Simulation summary

| formula | symmetry | system | theory | total magnetic moment per atom [μ_B/atom] | measured |
|---|---|---|---|---|---|
| Ruddlesden-Popper Sr2FeO4 (001) surface | - | 12.4 Å thick | PBE | 0.48 | - |
| cubic NiIr3 | Pm-3m | - | rSCAN | 0.56 | - |
| cubic Co4Cu7Si | P-43m | - | PBE | 0.38 | - |
| orthorhombic MoFe2B4 (001) surface | Immm | 6.3 Å thick | PBEsol | 0.45 | - |
| trigonal IrCo2 | P-3m1 | - | PBE | 1.20 | - |
| Co3NiPtCu3Al8 | Pmm2 | - | PBEsol | 0.05 | - |
| cubic CoFe (110) surface | Pm-3m | 9.9 Å thick | PBEsol | 2.23 | - |
| CoAg | P-6m2 | - | optB88-vdW | 0.82 | - |
| monoclinic CoNiBr4 | C2/m | two-dimensional structure, 2L | HSEsol | 0.83 | - |
| manganese monoselenide (MnSe) | - | (001)-oriented slab, approximately 10 Å thick, with Zn on the outermost Mn sites | LDA | 1.01 | - |
| orthorhombic MnFe2 (001) surface | Fmmm | 6.0 Å thick | PBE | 1.81 | - |
| V4GaS8 | F-43m | - | r²SCAN | 0.38 | saturation moment per atom = 0.062 μB |
| monoclinic NiPt | C2/m | - | PBE | 0.53 | NiPt (disordered, Fm-3m): saturation moment per atom = 0.25 μB (disordered, vibrating sample magnetometer) |
| tetragonal CrAu4 (110) surface | I4/m | 9.2 Å thick | PBE | 0.80 | - |
| NaCrSe2 | - | (11-20)-oriented slab, thickness ≈ 8 Å, indices referred to the ordered cell, Ag substituted for the outermost Na | PBEsol+U | 0.75 | - |
| L11 NiCu (11-20) surface | - | 5.0 Å thick | PBE | 0.20 | - |